Calculated properties

Formula & Symmetry & System & Functional & Remark & Result & experimental value \\
\hline
ZrSnTe4 & - & two-dimensional (2D) nanosheet, isotropic in-plane strain of +3.2% & DFT (PBEsol) & doubtful & mean density of states in a window of roughly ±0.2 eV centred on E_F 0.356 states/eV per atom & - \\
barium titanium oxide & #221 & constrained to the PbTiO3 lattice & DFT-LDA & - & ν_H 0.250; polycrystalline P-wave velocity 8.089 km/s; polycrystalline shear wave velocity 4.670 km/s; Debye temperature derived from elastic moduli 678.6 K & unstrained BaTiO3 (P4mm): longitudinal speed of sound 5.3 km/s (piezoelectric transducer material), transverse speed of sound 3.03 km/s (density 5.5 g/cm3); unstrained BaTiO3 (tetragonal, P4mm): Poisson's ratio 0.332 (293 K, polycrystal average from single-crystal data) \\